DFT results

CsCaH₂F [P4/mmm] by GGA-PBEsol → bulk modulus 32 GPa
RhCu₂Al₂ [P3m1] by PET-MAD-S 1.6 (machine-learned potential) → bulk modulus 133 GPa
Sr₂Fe₂MnCoSi₄ [C222] by SevenNet-0 (machine-learned potential) → bulk modulus 58 GPa
Ni₂GeSi [Pmc2₁] by GGA-PBEsol → bulk modulus 170 GPa
Ga5P3Sb2 [R3m] by PET-OMAD-S (machine-learned potential) → bulk modulus 65 GPa
Ag₄Al [Immm] by r²SCAN → bulk modulus 108 GPa
LiHfPtTl [F-43m] by GGA-PBEsol → bulk modulus 136 GPa
CaRuZn₂ [P4/mmm] by HSE → bulk modulus 83 GPa
Sc2AuO2 [I4/mmm] by GGA-PBEsol → bulk modulus 114 GPa
Ta₂ZrSi₃C₆ [P3m1] by MACE-MPA-0 (machine-learned potential) (remark: doubtful: the cell is unstable against strain in DFT) → bulk modulus 167 GPa
Pb2Sb2O7 [Imma] by MACE-MPA-0 (machine-learned potential) → bulk modulus 134 GPa
VMo₄ [R3̄m] by GGA-PBEsol → bulk modulus 266 GPa
HfAuAl [P6₃/mmc] by GGA-PBEsol → bulk modulus 142 GPa
SrCa₅S₂Se₄ [C2/m] by PET-OMat-S (machine-learned potential) → bulk modulus 48 GPa
MgCdO₂ [Pmmn] by PET-OMAD-S (machine-learned potential) → bulk modulus 142 GPa
SrNiSi2 [R-3m] by GGA-PBEsol → bulk modulus 87 GPa
MgCuP [P6̄2m] by GGA-PBEsol → bulk modulus 104 GPa
La₃HF₂Cl₆ [Cm] by HSE06+D3(BJ) → bulk modulus 35 GPa
Sn₄Ge₇Si [P3m1] by GFN1-xTB (tight binding) → bulk modulus 61 GPa
NaTlFe2Se4 [C2] by GGA-PBEsol → bulk modulus 27 GPa
Li₂H₄O₂BrI [Pmm2] by SevenNet-0+D3(BJ) (machine-learned potential) → bulk modulus 26 GPa
CaAs₃ [C2/m] by PET-MAD-S 1.6 (machine-learned potential) → bulk modulus 43 GPa
Hf₃TiMo₂Pt₂ [I4mm] by GGA-PBEsol → bulk modulus 190 GPa
NbFe4Au [F-43m] by GGA-PBEsol → bulk modulus 232 GPa